Crystal; Symmetry; System; Method; Remark; Formation enthalpy [eV]
FePd7; Fm-3m; neutral Pd vacancy (next to 2 Fe and 10 Pd), 32-atom cell, Fe-rich; SevenNet-l3i5 (machine-learned potential); -; 1.14
TiCrC2; P63/mmc; neutral Cr vacancy, 32-atom cell, from the pure elements; DFT-HSE06; doubtful: it includes the strain energy of another functional's geometry; 4.29
Ga8 S4 Se1 Te3; P1, triclinic; neutral Te interstitial, 32-atom cell, from the pure elements; rVV10; -; 1.97
Ti4GaC2; Cmcm; neutral Ga-on-Ti antisite (14-fold site), 42-atom cell, from the pure elements; DFT (LDA); doubtful: it includes the strain energy of another functional's geometry; 1.83
ordered Ge0.375Si0.625; I-42m, tetragonal; neutral vacancy on the Si sublattice (next to 4 Si), 64-atom cell, Ge-rich; DFT-PBEsol; doubtful; 3.41
Al3 Co1 Ni3 Pt1; Pm, monoclinic; neutral Al antisite on the Ni site (site 2 of 3), 24-atom cell, from the pure elements; AM05; doubtful: it includes the strain energy of another functional's geometry; 0.23
Ge1 Ni3 Se4; I-42m, tetragonal; neutral vacancy on the Ni sublattice (site 2 of 2), 32-atom cell, from the pure elements; DFT (LDA); doubtful: it includes the strain energy of another functional's geometry; 0.55
ordered Sn0.3Ge0.1Si0.6; Cm, monoclinic; neutral vacancy on the Si sublattice (site 2 of 6), 30-atom cell, from the pure elements; DFT-r2SCAN; doubtful: a label or description may not fit the structure that was computed; 1.72
C2 Mo1 Si1; P-4m2, tetragonal; neutral vacancy on the C sublattice, 32-atom cell, from the pure elements; DFT-r2SCAN; -; 0.35
Cd1 Se1; R3m, rhombohedral; neutral interstitial Li atom, 24-atom cell, Se-rich; r²SCAN+rVV10; doubtful: it includes the strain energy of another functional's geometry; -0.11
Ga3 Hf3 Sb3 Ti7; P-62m, hexagonal; neutral Hf antisite on the Ga site, 32-atom cell, from the pure elements; DFT-PBEsol; -; 2.48
Al5 Ba4 Ca1 Sn1; P-6m2, hexagonal; neutral vacancy on the Ba sublattice (14-fold site), 33-atom cell, from the pure elements; r²SCAN+SOC; doubtful: it includes the strain energy of another functional's geometry; 1.75
ordered GaAs0.375Sb0.625; Pm, monoclinic; neutral vacancy on the Sb sublattice (site 1 of 5), 32-atom cell, from the pure elements; MACE-MPA-0 (machine-learned potential); doubtful: a label or description may not fit the structure that was computed; 1.80
Mg6 Sn2 Sr1; P4/mmm, tetragonal; neutral vacancy on the Mg sublattice (site 3 of 3), 36-atom cell, from the pure elements; DFT-r2SCAN; -; 0.90
Bi1 Pd1 Te1; P213, cubic; neutral vacancy on the Te sublattice, 24-atom cell, from the pure elements; SCAN+rVV10; doubtful: it includes the strain energy of another functional's geometry; 2.20
B1 Li1 Mn1 O3; P-6, hexagonal; neutral vacancy on the O sublattice (site 1 of 3), 36-atom cell, from the pure elements; DFT-HSE06; not the ground state; 6.02
NbW4S8Se2; Cm; neutral W vacancy (next to 4 S and 2 Se), 30-atom cell, from the pure elements; optB88-vdW; doubtful: it includes the strain energy of another functional's geometry; 5.33
Pt2 Rb1 Se3; R-3m, rhombohedral; neutral vacancy on the Se sublattice, 24-atom cell, from the pure elements; DFT (LDA); doubtful: it includes the strain energy of another functional's geometry; 2.91
CuAl5; P-6m2; neutral Al vacancy (site 3 of 3), 24-atom cell, Cu-rich; PET-OMAD-S (machine-learned potential); -; 0.69
TaVN; P3m1; neutral N interstitial, 27-atom cell, from the pure elements; optB88-vdW; doubtful: it includes the strain energy of another functional's geometry; -1.41
Au5 Cu1; P-62m, hexagonal; neutral vacancy on the Cu sublattice, 36-atom cell, Cu-rich; DFT-HSE06; doubtful: it includes the strain energy of another functional's geometry; 0.71
Ga1 Rh1 Zr4; I422, tetragonal; neutral interstitial O atom, 24-atom cell, from the pure elements; BLYP; doubtful: it includes the strain energy of another functional's geometry; -4.40
Hf2ZrTiSe8; P3m1; neutral Se vacancy (site 6 of 8), 36-atom cell, from the pure elements; r²SCAN+D3(BJ); -; 4.08
C1 Co1 Cu1 La2; P4/mmm, tetragonal; neutral Co interstitial, 30-atom cell, from the pure elements; SOGGA11; doubtful: it includes the strain energy of another functional's geometry; 0.31